DFT results

1. [Ga(C6H4O2)(H2O)4]⁺(aq) = [Ga(C6H4O2)(OH)(H2O)3](aq) + H⁺(aq), ligand, in any protonation state: catecholate: ωB97M-V/SMD//B3LYP-D4 with 12 explicit outer waters plus a DLPNO-CCSD(T) correction found without them (remark: the same calculation in ωB97M-V/SMD missed its lab check; the method's mean absolute error on like measurements is 1.9 log units) acid dissociation constant (pKa) at 25 °C 5.5
2. the aqueous equilibrium [ReO3F(H2O)2] ⇌ [ReO3F(OH)]⁻ + H2O + H⁺: PBE0-D3(BJ)/SMD//B3LYP-D4 with no outer waters and a literature proton hydration energy (remark: the same calculation in ωB97M-V/SMD missed its lab check; the method's mean absolute error on like measurements is 4.1 log units) acid dissociation constant (pKa) at 25 °C -0.8
3. addition of H2O to [TeOF5]⁻ with loss of H⁺ to form [TeOF5(OH)]²⁻ in aqueous media: ωB97M-V/SMD//B3LYP-D4 with no outer waters and a literature proton hydration energy (remark: this method missed its lab check; the method's mean absolute error on like measurements is 4.1 log units) acid dissociation constant (pKa) at 25 °C 14.7, Δ_rG⦵(25 °C) 83.8 kJ/mol
4. the aqueous equilibrium [VOCl(OH)(H2O)3]⁺ ⇌ [VO2Cl(H2O)3] + H⁺: ωB97M-V/SMD//B3LYP-D4 with no outer waters and a literature proton hydration energy (remark: this method missed its lab check; the method's mean absolute error on like measurements is 4.1 log units) acid dissociation constant (pKa) at 25 °C -8.0, Δ_rG⦵(25 °C) -45.7 kJ/mol
5. aqueous equilibrium [MoO2(C2O4)(OH)(H2O)]⁻ ⇌ [MoO3(C2O4)]²⁻ + H2O + H⁺, ligand, in any protonation state: oxalate: DLPNO-CCSD(T)/CBS//B3LYP-D4 plus ωB97M-V/SMD solvation with no outer waters and a literature proton hydration energy (remark: the same calculation in ωB97M-V/SMD missed its lab check; the method's mean absolute error on like measurements is 4.4 log units) acid dissociation constant (pKa) at 25 °C 4.4
6. formation of [SiO(C6H4O2)(OH)2]²⁻(aq) and H⁺(aq) from [Si(C6H4O2)(OH)3]⁻(aq), ligand, in any protonation state: catecholate: PBE0-D3(BJ)/SMD//B3LYP-D4 with 12 explicit outer waters (remark: the same calculation in ωB97M-V/SMD missed its lab check; the method's mean absolute error on like measurements is 2.2 log units) acid dissociation constant (pKa) at 25 °C 9.3
7. ionization of C4H6NO4⁻ to its conjugate base C4H5NO4²⁻ and H⁺ in aqueous solution, ligand, in any protonation state: iminodiacetate: ωB97M-V/SMD//B3LYP-D4 with no outer waters and a literature proton hydration energy (remark: this method missed its lab check; the method's mean absolute error on like measurements is 3.0 log units) acid dissociation constant (pKa) at 25 °C 10.3, Δ_rG⦵(25 °C) 58.8 kJ/mol
8. the aqueous equilibrium [Pt(OH)2(H2O)4]²⁺ ⇌ [Pt(OH)3(H2O)3]⁺ + H⁺: PBE0-D3(BJ)/SMD//B3LYP-D4 with 12 explicit outer waters (remark: the same calculation in ωB97M-V/SMD missed its lab check; the method's mean absolute error on like measurements is 2.2 log units) acid dissociation constant (pKa) at 25 °C -2.4
9. acid dissociation [FeF2(H2O)4] ⇌ [FeF2(OH)(H2O)3]⁻ + H⁺ in water: r²SCAN-D4/SMD//B3LYP-D4 with 12 explicit outer waters (remark: the same calculation in ωB97M-V/SMD missed its lab check; the method's mean absolute error on like measurements is 2.6 log units) acid dissociation constant (pKa) at 25 °C 9.8
10. the aqueous equilibrium [VO(OH)(H2O)4]⁺ ⇌ [VO(OH)2(H2O)2] + H2O + H⁺: PBE0-D3(BJ)/SMD//B3LYP-D4 with 12 explicit outer waters (remark: the same calculation in ωB97M-V/SMD missed its lab check; the method's mean absolute error on like measurements is 2.2 log units) acid dissociation constant (pKa) at 25 °C 1.4
11. acid dissociation [PbCl2(H2O)] ⇌ [PbCl2(OH)]⁻ + H⁺ in water: r²SCAN-D4/SMD//B3LYP-D4 with no outer waters and a literature proton hydration energy (remark: the same calculation in ωB97M-V/SMD missed its lab check; the method's mean absolute error on like measurements is 4.0 log units) acid dissociation constant (pKa) at 25 °C 9.2
12. aqueous equilibrium [Ce(HO2)(H2O)7]³⁺ ⇌ [Ce(O2)(H2O)6]²⁺ + H2O + H⁺, ligand, in any protonation state: peroxide: r²SCAN-D4/SMD//B3LYP-D4 with 12 explicit outer waters (remark: the same calculation in ωB97M-V/SMD missed its lab check; the method's mean absolute error on like measurements is 2.6 log units) acid dissociation constant (pKa) at 25 °C -1.2